DFT results

Q: What does RPBE ΔSCF on r2SCAN+rVV10 geometries give for a W atom (in C10H24N3W; bonded to 3 N, and to Ru of the surface) of reacted W(NtBu)2(NMe2)2 (split into C10H24N3W (on Ru) and C2H6N (on Ru)) on clean Ru(0001) surface (adsorbate coverage of 0.63 per nm²) (remark: not checked against measurements; other products may be lower; less sure for a transition metal in a compound)?
A: The core-level W 4f7/2 binding-energy shift (relative to W bonded to 4 N in gaseous W(NtBu)2(NMe2)2, after adding the adsorbate-free surface's work function) is -1.00 eV.